Simulation summary

With r2SCAN+rVV10//rev-vdW-DF2, we obtain for the SiHCH3* → CH3* + SiH* step on the Ni/Si-terminated NiSi(010) slab (bulk axes ordered b < a < c) (remark: not checked against measurements) a reaction energy at infinite separation of the adsorbed species of -0.04 eV. With rev-vdW-DF2, we obtain for the reaction Hf(NH2)Cp2Cl* → Hf(NH2)Cp2* + Cl* on Hf/N-terminated HfN(100) (remark: this method puts whole depositions too far uphill) a reaction energy at infinite separation of the adsorbed species of 0.10 eV.